Computed values

At the ωB97M-V/SMD//B3LYP-D4 level, the aqueous cleavage of the Si-O bond of SiH2(SiH3)-OH (a cluster model of silicon) by F⁻ (3 further explicit waters, etchant at 1 mol/L, associative path) (remark: this method missed its lab check; no saddle was found, so a constrained structure stands in for it) shows a first transition-state free energy referenced to the reactants at infinite separation (silicon–fluorine bond formation, 25 °C) of 46.8 kJ/mol and a free energy of the second transition state (Si–O bond breaking and hydrogen transfer) with respect to the isolated reactants at 25 °C of 83.0 kJ/mol.
At the B2GP-PLYP-D3(BJ)//ωB97X-D3(BJ) level, gaseous CoF3 (name: cobalt trifluoride) (remark: not checked against measurements) shows an IE_v of 13.54 eV and a vertical electron affinity (VEA) of 3.51 eV.
According to HSE06, an O vacancy holding one H in amorphous In-Ga-Zn oxide (In:Ga:Zn = 5:1:3) (remark: a learned potential made the glass; not checked against measurements; the RPA puts such levels lower in energy; leaves out sites that trap nothing; some of its traps are shallow in r2SCAN, and may ionise in a larger cell) has a standard deviation of the ε(+1/-1) transition level across defect sites of 0.25 eV and a site-to-site variation (standard deviation) of the +1/-1 level, after any energetically favourable hop at each charge of 0.28 eV.
According to HSE06 on r²SCAN geometries, rhombohedral LiNbO3 (R3c) (LiNbO3-type structure, in uniaxial strain normal to (0001), lateral lattice held) (remark: not checked against measurements; in r2SCAN an instability sets in before the peak) has a σ_ideal (uniaxial strain, est. at r2SCAN ε_peak) of 23.4 GPa.
At the r2SCAN level, nitrogen incorporated in place of oxygen in the amorphous In2O3 network (Fermi level at the conduction band minimum, against ½N2 and ½O2) (remark: a learned potential made the glass; not checked against measurements, and a related check on crystals missed; a single hole may be bound too weakly) shows a σ(E_f) over sites, q = 0 of 0.24 eV.
According to r²SCAN+rVV10, the ligand transfer F* + TiCl4 → Cl* + TiFCl3, which hands Cl to a top Hf atom (originally bonded to 6 F) on HfF4 (100) (1.52 nm² cell) (remark: the saddle may be that of another motion) has a Cl-Hf separation at the saddle point (bond formed in the reaction) of 2.33 Å, a Ti-F separation at the saddle point (bond formed in the reaction) of 1.91 Å, an interatomic Ti-Cl distance in the activated complex (bond cleaved by the reaction) of 3.82 Å, an interatomic F-Hf distance in the activated complex (bond cleaved by the reaction) of 2.18 Å and a minimum possible magnitude of the TS imaginary frequency of 64 1/cm.
According to r²SCAN+rVV10//rev-vdW-DF2, orthorhombic Ni2Si (102) (Pnma) (outer planes as cut: Ni/Ni2/Ni/Ni at depths of 0.0/0.5/0.7/0.8 Å, axes: 5.0 × 3.7 × 7.0 Å) (remark: not checked against measurements) has a vacuum work function of 4.66 eV. As measured, Ni2Si (Pnma) has a work function of 4.94 eV.
At the r²SCAN ΔSCF on r²SCAN+rVV10 geometries level, a Mo atom (in ClMoO2; bonded to 2 O and Cl, and to Si of the surface) of the adsorbed product of the step Si-H* + MoO2Cl2 → Si-MoO2Cl* + HCl on dimerized (100) surface of Si0.5Ge0.5 with (2×1) periodicity and one hydrogen atom adsorbed on each dimer atom (coverage 0.82 per nm²) (remark: its lab check passed, but had no case like this; one random arrangement of the alloy; its calibration, in a metal, may not carry over; the product may have lower forms; less sure, as electrons probably drifted into a level that the hole pulls down; less sure for a transition metal in a compound) shows a Mo 3d5/2 BE (vs. E_vac of the adsorbate-free surface, one-point calibration to experiment) of 235.19 eV.